Simulation summary

Ge(100)-(2×1):H with one H per dimer atom, reaction Ge-H* + SiMe3(NMe2) → Ge-SiMe3* + HNMe2 (SiMe3(NMe2) = (dimethylamino)trimethylsilane), surface cell area 1.28 nm² by optB88-vdW//r²SCAN+rVV10 (remark: not checked against measurements) => reaction energy to the adsorbed products, relative to the separated reactants -0.58 eV, overall reaction energy, separated reactants to separated products -0.19 eV, E_des of the gaseous product 0.39 eV
reaction AlH3(N(CH3)3)* → AlH3* + N(CH3)3* on Ir(111) precovered with 11.6 F per nm², supercell area of 1.03 nm² by optB88-vdW//rev-vdW-DF2 (remark: the same calculation in rev-vdW-DF2 missed its lab check on clean surfaces' barriers; it may split as it lands; only an estimate, as no saddle converged) => transition-state energy relative to the adsorbed reactant 2.96 eV
the reaction W(CO)* → W* + CO* on Si-terminated tetragonal WSi2(112) by r²SCAN+rVV10//rev-vdW-DF2 (remark: this method puts whole depositions too far uphill) => ΔE of reaction with adsorbates at infinite separation 1.52 eV
bare Ru(0001), reaction Hf(OtBu)4 → C16H35HfO4* + H* (by C-H scission; Hf(OtBu)4 = tetrakis(tert-butoxo)hafnium) at a full inhibitor layer of acetylacetone (enol) (bound by Hacac → C5H7O2* + ½ H2; 2.5 per nm²), less one molecule per cell,, 1.57 nm² cell, gas at 10 Pa by transition-state theory on optB88-vdW//r²SCAN+rVV10 (remark: not checked against measurements; with estimated vibrations) => log10 of the surface reaction rate constant relative to the adsorbed state, k in s⁻¹, T = 250 °C 2.1
single Ga adatom on clean GaN(10-10) by r²SCAN+rVV10 (remark: this method missed its lab check on metal adatoms) => E_ad, free-atom reference (negative for exothermic adsorption) -2.514 eV
gas-phase reaction BH2(NEtMe) → BH2 + NEtMe by a collision-limit estimate on r²SCAN-D4//PBE0-D3(BJ) (remark: not checked against measurements) => upper-limit estimate of log10(k_∞ / s⁻¹) at T = 200 °C -38.0, upper-limit estimate of log10(k_∞ / s⁻¹) at T = 300 °C -28.0, upper-limit estimate of log10(k_∞ / s⁻¹) at T = 400 °C -21.0
cubic Li2Pd3B [P4_332, #212], geometry optimized at the r²SCAN level by r²SCAN + SOC + Boltzmann transport with a constant mean free path (remark: the same calculation in r2SCAN missed its lab check) => apparent charge-carrier density from the modulus of the mean Hall constant at 295 K 0.971 ×10²² cm⁻³, Hall mobility per nm of mean free path at 295 K 2.76 cm²/(V s)
alpha-gallium oxide, V_O, neutral defect, directionally averaged by PBEsol (partly with r²SCAN force constants) + T-matrix and Boltzmann transport (remark: the same calculation in r2SCAN missed its lab check; may not be converged in the phonon mesh; the change in the bonds probably reaches beyond the atoms calculated; a lower structure may have been missed; this charge state may not be the stable one) => defect concentration for a 10% reduction in lattice thermal conductivity at 300 K 8.3e+19 cm⁻³
amorphous organosilica (SiCOH) with a quarter of its siloxane linkages replaced by Si-CH2-Si (represented by Si32C16O48H32), one He atom, guest in the most stable position of one cell, its centre 2.57 Å from the nearest atom of the empty glass, nearest guest–host pair He–H at 2.59 Å by rev-vdW-DF2 on r²SCAN+rVV10 geometries (remark: not checked against measurements; the glass is a bond-switching model) => E_sol (vs. free gas, < 0 if bound) -0.04 eV
the reaction Ti(CH2)(CH3)* → Ti(CH3)* + CH2* on Al-terminated Al3Ti(110) by rev-vdW-DF2 (remark: this method missed its lab check; the saddle has no imaginary mode on a rigid slab) => transition-state energy relative to the adsorbed reactant 0.99 eV
H_i at the Si3N4/Al0.25Ga0.75N interface for both polarities of Al0.25Ga0.75N, 5.0 Å into the amorphous Si3N4 from interface 1, the metal face, (0001), of Al0.25Ga0.75N against Si3N4, bonded to 1 N at charge +1, bonded to 1 Si at charge -1, Fermi level at the VBM of Al0.25Ga0.75N, against H2 molecules by HISS (remark: one site in one model; not checked against measurements) => E_form(q = 0) 2.14 eV, E_form(q = -1) 4.06 eV
simulation model 2 of a non-crystalline SiO2 layer over non-crystalline InGaZnO4, Ga atom (bonded to 4 O at 1.82 to 1.87 Å; 2.3 Å from the defect's centre; 3.5 Å into the amorphous InGaZnO4 from the interface) at interstitial H (charge +1; 5.0 Å into the amorphous InGaZnO4 from the interface) in a stack by HSE06 ΔSCF (remark: atoms' shifts narrowly missed their lab check; one small model of the interface; includes a wider rearrangement of the stack) => XPS binding-energy shift of Ga 2p from the same atom's defect-free value 0.49 eV
pseudomorphic Al on Au(110), 1 monolayer by r²SCAN+rVV10 (remark: includes a change of the substrate itself; a form with a torn or sheared substrate is lower) => E_vac − E_F 4.01 eV, nearest-neighbour distance between first-layer atoms and substrate Au atoms 2.57 Å, mean Bader charge per first-layer atom 1.69 e, abs(m_s) per atom in the topmost layer, Hirshfeld partitioning 0.00 Bohr magnetons
a shorted capacitor of wurtzite Al0.67Sc0.33N (0001) between Mo(110) electrodes, 8 cation planes thick, ordered alloy with zigzag chains of the rarer cation, bcc Mo strained to fit the film, abrupt single-domain model, with 2/3 N added for each outermost cation at its top interface, polarized toward the top interface by PBEsol with a finer k-mesh on r²SCAN+rVV10 geometries (remark: not checked against measurements; includes any change in the interface's reconstruction) => ΔE vs. the stoichiometric interface (ref. N2, 0 K, uncorrected) -1.88 eV per N added
an isolated pair of neutral Au and Pb atoms, lowest electronic state found, head-on collision, by centre-of-mass energy by scalar-relativistic LDA (remark: not checked against measurements) => distance of closest approach r_0 at E = 300 eV 1.062 Å, distance of closest approach r_0 at E = 1000 eV 0.806 Å, distance of closest approach r_0 at E = 3000 eV 0.604 Å
silicon, point defect Be_Si, total magnetization (μB): 1 for q = -1, 0 for q = -2 by HISS (remark: such barriers missed their lab check, and real ones can be far lower) => height of the crossing point above the initial-state minimum in the configuration coordinate diagram, electron capture at q = -1 0.24 eV, Marcus activation energy for electron capture by the defect in charge state -1 0.41 eV, Marcus barrier for valence-band hole capture by the -2 charge state 0.15 eV
Si0.5Ge0.5(100)-(2×1), with one H on each dimer atom, after replacing 3.3 H per nm² by I, removal of one surface atom as SiI4(g), 1.23 nm² cell by HSE06//r²SCAN+rVV10 (remark: not checked against measurements; an upper bound; one random arrangement of the alloy) => energy required for removal at the least strongly held site found, any ligands being taken from the surface 5.36 eV
slab model of the monoclinic HfO2 (011) surface (P21/c, free-standing, 8 cation layers), under +3% biaxial strain, clean surfaces by LDA on r²SCAN+rVV10 geometries (remark: not checked against measurements) => specific surface energy (mean of both faces, relative to the equally strained crystal) 1.68 J/m², energy relative to the unstrained bulk monoclinic (P21/c) phase 610.0 meV per cation, total energy of the uncleaved crystal at matching strain relative to that of undeformed monoclinic bulk (space group P21/c) 90.9 meV per cation, abs(E_vac(top face) − E_vac(bottom face)) 0.00 eV
CHCCHCHCCH* + O* → CHCCHCHCC* + OH* on Mo(111) by optB88-vdW//rev-vdW-DF2 (remark: not checked against measurements) => ΔE of reaction with adsorbates at infinite separation 0.34 eV
a-Si2N2O with NH2, OH and NH surface densities of 1.7, 3.4 and 3.4 nm⁻², reaction N-H* + BCl3 → N-BCl2* + HCl, surface cell area 1.18 nm² by r²SCAN+rVV10 (remark: this method missed its lab check on barriers; its edge-sharing tetrahedra may be unusually reactive; one patch of a glass that a learned potential made; the slab has a lower form) => E_TS − E(separated reactants) -0.85 eV
TiN(001)/monoclinic ZrO2(010)/TiN(001) capacitor with excess oxygen (5.5 atoms/nm²), O atom (bonded to 1 Ti at 1.85 Å and 2 Zr at 2.11 to 2.29 Å; 1.1 Å from the defect's centre; 2.0 Å into the monoclinic ZrO2(010) from the electrode's outer plane) at an O vacancy (2.0 Å into the monoclinic ZrO2(010) from the electrode's outer plane) in a stack by LAK ΔSCF on r²SCAN geometries (remark: atoms' shifts narrowly missed their lab check; one small model of the interface; includes a wider rearrangement of the stack; atoms move off their sites; the defect has rebonded away from its first site) => XPS binding-energy shift of O 1s from the same atom's defect-free value 0.27 eV
Mn on the Si site at the (011) twin boundary in MnP-type NiSi, solute on the Si site 2.0 Å away from the interface plane, boundary area of 0.66 nm² per solute atom by r²SCAN (remark: not checked against measurements) => ΔE_seg from a substitutional site in bulk NiSi (negative = attractive) 0.21 eV
TiN [Fm-3m], randomly placed N vacancies, 2.9 per 100 lattice sites, or 6% of the N sites, atoms at rest, averaged over directions by LDA + Kubo-Greenwood on PBEsol geometries (remark: not checked against measurements) => ρ_res 43.0 μΩ·cm, ρ_res/c (c = defect concentration) 15 μΩ cm per % of sites
gas-phase reaction WCl5 + H2 → WHCl4 + HCl by ωB97M(2)//PBE0-D3(BJ) (remark: not checked against measurements; spin-orbit coupling is treated only roughly) => ΔH_rxn at 298 K 80.3 kJ mol⁻¹